{"formula": "In3GaTe4", "sg": "I422", "case": "at 1 GPa", "xc": "r²SCAN", "ΔV/V [%]": -3.876}
{"formula": "CuPt-ordered InGaP₂", "case": "at 1.5 GPa", "xc": "GGA-PBEsol", "ΔV/V [%]": -1.934}
{"formula": "tetragonal GeO₂", "case": "at 12 GPa", "xc": "LDA", "ΔV/V [%]": -4.250}
{"formula": "La₂CoSnO₆", "sg": "#123", "case": "at 3 GPa", "xc": "GGA-PBEsol", "ΔV/V [%]": -1.614}
{"formula": "Cd₅Se₂Te₃", "sg": "#119", "case": "at 3 GPa", "xc": "GGA-PBE", "ΔV/V [%]": -6.380}
{"formula": "KTaS₃", "sg": "#160", "case": "at 4 GPa", "xc": "r²SCAN", "ΔV/V [%]": -5.729}
{"formula": "GeSi₄C₅", "sg": "#160", "case": "at 10 GPa", "xc": "GGA-PBEsol", "ΔV/V [%]": -5.177}
{"formula": "HfZr3O8", "sg": "R-3m", "case": "at 5 GPa", "xc": "GGA-PBE", "ΔV/V [%]": -1.983}